First-principles data

When rhombohedral CaCdO₂ [R3̄m] is calculated with r2SCAN+rVV10, the bulk modulus B0 is 135 GPa.
When Ba4SrSn5O15 [P4/mmm] is calculated with r2SCAN+rVV10, the bulk modulus B0 is 165 GPa.
We ran r2SCAN+rVV10 on cubic Hf₄MnS₈ [F4̄3m] and found that its bulk modulus B0 is 68 GPa.
We ran r²SCAN on HfTiSn2O6 [R3m] and found that its bulk modulus B0 is 126 GPa.
We ran r²SCAN on BiHfVO6 [P21212] and found that its bulk modulus B0 is 102 GPa.
We ran r2SCAN+rVV10 on orthorhombic Cs₂Pt₃Se₄ [Fmmm] and found that its bulk modulus B0 is 28 GPa.
We ran r2SCAN+rVV10 on monoclinic In₂Se₂Te₃ [Cm] and found that its bulk modulus B0 is 22 GPa.
When tetragonal AgBS₂ [I4̄2d] is calculated with r²SCAN, the bulk modulus B0 is 99 GPa.
When tetragonal B₁₅H₂Nd₂Sr [I4/mmm] is calculated with r²SCAN, the bulk modulus B0 is 127 GPa.
When rhombohedral Ge₂NiO₆Zn [R3] is calculated with r2SCAN+U, the bulk modulus B0 is 206 GPa.
When rhombohedral AlB₂MoO₆ [R3̄] is calculated with r2SCAN+U, the bulk modulus B0 is 210 GPa.
When tetragonal Be₅PoTe₄ [I4̄] is calculated with r2SCAN+rVV10, the bulk modulus B0 is 59 GPa.